Calculated properties

| Crystal | Space group | System | Method | Result |
|---|---|---|---|---|
| AuAg2 | C2/m | -0.75% biaxial strain in the (001) plane | PBEsol | lowest optical phonon frequency at Γ (imaginary shown as negative) 51.55 cm^-1 |
| LiPbCl3 | Pm | - | PBEsol | lowest optical phonon frequency at Γ (imaginary shown as negative) 57.70 cm^-1; mean clamped-ion dielectric constant 3.343; isotropically averaged refractive index n(λ → ∞) 1.828 |